DFT results

tetragonal spinel copper manganite(110) surface
functional: learned potential, on a structure that it relaxed and DFT didn't
adsorption energy of Cl by a learned potential, on a structure that it relaxed and DFT didn't: -0.36 eV
adsorption energy of OH by a learned potential, on a structure that it relaxed and DFT didn't: 0.66 eV
adsorption energy of Cl less that of OH by a learned potential, on a structure that it relaxed and DFT didn't: -1.02 eV